{"formula": "InZr3N2(0001) surface", "sg": "P6_3/mmc, #194", "case": "outermost layer Zr, subsurface N, Zr and N and, on the other side, outermost layer In, subsurface Zr", "xc": "r²SCAN", "average surface formation energy [J/m2]": 1.84, "mean tensile surface stress τ (in-plane average) [N/m]": 2.8}